First-principles data

antipolar orthorhombic (Pbca) Hf0.5Zr0.5O2 with Ca on 3.12% of the cation sites and compensating vacancies on 1.56% of the O sites, clamped to the polar phase's (001) plane at +2% biaxial strain, in its own lowest orientation, one quasi-random Zr16Hf15CaO63 cell
functional: r²SCAN+rVV10
mean Bader charge on Ca atoms: 1.59 e
mean Bader charge on Hf atoms: 2.73 e
mean Bader charge on Zr atoms: 2.69 e
mean Bader charge on O atoms: -1.36 e

polar orthorhombic (Pca21) Hf0.5Zr0.5O2 with Ca on 6.25% of the cation sites and compensating vacancies on 3.12% of the O sites, (111) film at +2% biaxial strain, one quasi-random Hf15Zr15Ca2O62 cell
functional: r²SCAN+rVV10
mean Bader charge on Ca atoms: 1.59 e
mean Bader charge on Hf atoms: 2.73 e
mean Bader charge on Zr atoms: 2.68 e
mean Bader charge on O atoms: -1.36 e

Ca-doped m-ZrO2 (P21/c), 3.12 cat% Ca, with 1.56% compensating O vacancies, clamped to the polar phase's (111) plane at +3% biaxial strain, in its own lowest orientation, one quasi-random Zr31CaO63 cell
functional: r²SCAN+rVV10
mean Bader charge on Ca atoms: 1.58 e
mean Bader charge on Zr atoms: 2.68 e
mean Bader charge on O atoms: -1.34 e

Ca-doped polar orthorhombic HfO2 (Pca2₁) with Ca on 3.12% of cation sites and charge-compensating vacancies on 1.56% of O sites, (001) film at -3% biaxial strain, one quasi-random Hf31CaO63 cell
functional: r²SCAN+rVV10
mean Bader charge on Ca atoms: 1.57 e
mean Bader charge on Hf atoms: 2.72 e
mean Bader charge on O atoms: -1.36 e